{"compound": "MgCdZn2S4", "space_group": "I-42m", "method": "PET-OMAD-S (machine-learned potential)", "enthalpy of formation [eV/atom]": -0.91}